compound; symmetry; case; method; remark; formation enthalpy [eV]
hexagonal VSiC₂; #186; neutral carbon vacancy (Vac_C) (next to 3 Si and 1 V), 32-atom cell, μ_i = μ_i(pure element); LDA; doubtful: it includes the strain energy of another functional's geometry; 2.17
sulvanite Cu₃TaS₄; -; neutral copper-on-tantalum antisite defect (Cu_Ta), 32-atom cell, μ_i = μ_i(pure element); PET-OMat-S (machine-learned potential); -; 4.91
trigonal yttrium scandium indium nitride YScInN₃; #156; neutral yttrium vacancy (V_Y), 24-atom cell, μ_i = μ_i(pure element); PBE; doubtful: it includes the strain energy of another functional's geometry; 8.01
WMo3S8; Pmm2; neutral S vacancy (site 1 of 4), 24-atom cell, from the pure elements; r²SCAN+D3(BJ); -; 3.50
monoclinic gallium aluminum arsenide Ga₄Al₃As₇; #8; neutral arsenic vacancy (V_As) (site 4 of 7), 28-atom cell, μ_i = μ_i(pure element); PBEsol; doubtful: it includes the strain energy of another functional's geometry; 2.67
rock-salt AgCl; Fm-3m; neutral Ag interstitial, 32-atom cell, Ag-rich; MACE-MPA-0+D3(BJ) (machine-learned potential); -; 1.22
rhombohedral magnesium scandium gallium oxide MgScGaO₄; #160; neutral scandium vacancy (V_Sc), 28-atom cell, μ_i = μ_i(pure element); r2SCAN; -; 14.26
Hf3N4; Fd-3m; neutral N vacancy, 28-atom cell, N-rich; PET-MAD-S 1.6+D3(BJ) (machine-learned potential); -; 5.13
PbSn2SSe2; P-3m1; neutral Cu interstitial, 24-atom cell, from the pure elements; PBEsol; doubtful; 1.28
YPtBi; R3m; neutral O interstitial, under -1.5% of biaxial strain in the (111) plane, 24-atom cell, from the pure elements; MACE-MPA-0 (machine-learned potential); -; -1.73
trigonal titanium niobium boride TiNbB₄; #164; neutral niobium-on-titanium antisite defect (Nb_Ti), 54-atom cell, μ_i = μ_i(pure element); r2SCAN; -; 1.18
orthorhombic iron nickel boride FeNiB₂; #38; neutral boron vacancy (V_B) (site 2 of 2), 24-atom cell, μ_i = μ_i(pure element); MACE-MPA-0 (machine-learned potential); -; 0.39
trigonal IrPt₃Al₆ intermetallic; #156; neutral platinum vacancy (V_Pt) (site 1 of 3), 30-atom cell, μ_i = μ_i(pure element); PBEsol; -; 3.00
tetragonal LaOI; #129; neutral hydrogen in an interstitial position (Hᵢ), 24-atom cell, μ_i = μ_i(pure element); PBE+D3(BJ); -; 2.75
Ag6ZnSn; Pmm2; neutral Ag-on-Sn antisite, 32-atom cell, from the pure elements; PBEsol; -; 0.11
rhombohedral PbSiC₂; #160; neutral lead-on-silicon antisite defect (Pb_Si), -1% biaxial strain in the (0001) plane of the ordered structure, 28-atom supercell, referenced to the pure elements; PBE; doubtful; 2.69